DFT results

Ca2IrC2 (space group P-3m1) by r²SCAN → Ir 5d orbital occupancy per atom 8.3, band center ε_5d − EF of occupied Ir states -3.11 eV, C 2p orbital occupancy per atom 3.5, band center ε_2p − EF of occupied C states -5.80 eV